monoclinic HfO2 [P21/c], C on O's site, on the O site with 4 Hf neighbours at a mean 2.20 Å, net spin 1 μB at charge +1 and 0 μB at charge 0, in a metastable form at charge +1 by HISS (remark: one charge is never the lowest (negative U); the host also self-traps holes; such values missed their lab check) -> free-to-bound emission linewidth at 0 K (hole capture in charge state 0) 0.55 eV